First-principles data

## O3≡Si• dangling bond near the SiO2/Si0.75Ge0.25(001) interface, with the Si0.75Ge0.25 pseudomorphically strained to Si, 3.6 Å into the amorphous SiO2 from interface 2, total charge 0, reaction: Si• + NH3 → Si-NH2 + H
RPBE results
remark: one path at one site in one model; the bonds that change differ from those named; an end point may not be fully relaxed; the products have a lower arrangement; not checked against measurements
final-state energy, EFS, with the bare neutral dangling bond and NH3 in the gas phase as the energy zero: 0.44 eV